DFT results

Calculations on a neutral As vacancy (site 2 of 2) in Sc4As3Se (Cmmm) (32-atom cell, from the pure elements) with r2SCAN+D3(BJ)-ATM (remark: doubtful: it includes the strain energy of another functional's geometry) yield a formation energy E_f of 3.9 eV. Calculations on a neutral vacant C site in AlMoCN (P3m1) (36 atoms per supercell, pure elements as reference) with PBEsol yield a formation energy E_f of 0.6 eV. With PET-OMAD-S (machine-learned potential), we obtain for a neutral Ga vacancy (site 4 of 5) in Ga5BAs6 (Cm) (72-atom cell, from the pure elements) a formation energy E_f of 2.4 eV. Calculations on a neutral P-on-Ti antisite defect in Ti₄P₃ (I-43d) (28-atom supercell, P-rich conditions) with MACE-MPA-0 (machine-learned potential) yield a formation energy E_f of 0.5 eV.